Simulation summary

K2S2O7 (potassium disulfate) (space group C2) by DFT (PBE) => formation energy -1.63 eV/atom [lab value: K2S2O7 (C2/c): formation enthalpy = -1986.6 kJ/mol (298 K)]